Calculated properties

Al (Fm-3m), Ru on Al's site at the 1/2⟨110⟩ edge dislocation, Burgers vector 1/2⟨110⟩, line along ⟨112⟩, glide plane (111), one defect per 9.8 Å of line
functional: DFT-PBEsol
shortest interatomic distance to Ru at the core: 2.6 Å
q_Löwdin(Ru) at the dislocation core: 0.17 e
distance of the lowest-energy site from the dislocation core centre: 4.7 Å
excess Voronoi volume of its most stable site in the clean dislocation core: -1.9 %

an extra Ru atom in amorphous SiOCN with 11% H, charge +3, mean over cells' lowest sites
functional: DFT (r2SCAN)
remark: this method missed its lab check; the glass is a bond-switching model
nearest-neighbour distance from Ru: 1.99 Å

an extra Ru atom in amorphous Zn2SiO4, charge +2, mean over cells' lowest sites
functional: DFT (r2SCAN)
remark: this method missed its lab check; a learned potential made the glass
nearest-neighbour distance from Ru: 1.99 Å

interstitially incorporated Ru in amorphous HfSiO₄, charge +2, mean over cells' lowest sites
functional: DFT (r2SCAN)
remark: this method missed its lab check; a learned potential made the glass
nearest-neighbour distance from Ru: 2.05 Å

extra Ru atom in H-free amorphous silicon oxycarbide with 9% C, charge 0, mean over cells' lowest sites
functional: DFT (r2SCAN)
remark: this method missed its lab check; the glass is a bond-switching model
nearest-neighbour distance from Ru: 2.05 Å

an extra Ru atom in amorphous sp²-bonded BN, charge +2, mean over cells' lowest sites
functional: DFT (r2SCAN)
remark: this method missed its lab check; the glass is a bond-switching model
nearest-neighbour distance from Ru: 2.04 Å

single Ru interstitial in silicon-rich amorphous SiN:H with 13% H content, charge 0, mean over cells' lowest sites
functional: DFT (r2SCAN)
remark: this method missed its lab check; the glass is a bond-switching model
nearest-neighbour distance from Ru: 1.64 Å

an extra Ru atom in hydrogenated amorphous silicon, with 10% H, charge +2, mean over cells' lowest sites
functional: DFT (r2SCAN)
remark: this method missed its lab check; a learned potential made the glass; charge or spin leaves the guest in some cells
nearest-neighbour distance from Ru: 2.08 Å